First-principles data

Task: estimate the GGA-PBE result for BiTaO4 in Cmmm (started as P2/m) (remark: doubtful: it includes the strain energy of another functional's geometry).
Answer: E_form -2.10 eV atom⁻¹

Task: estimate the GGA-PBEsol result for perovskite TiFeO₃ in Pnma.
Answer: E_form -2.20 eV atom⁻¹
Experiment gives TiFeO3 (R-3) a formation enthalpy of -1246.4 kJ/mol (298 K).